{"formula": "Ba", "sg": "Im-3m", "case": "r2SCAN structure", "xc": "LAK", "remark": "the structure isn't fully relaxed", "product of bulk resistivity and electron mean free path, ρ₀λ, for constant mean free path [×10⁻¹⁶ Ω m²]": 24.9}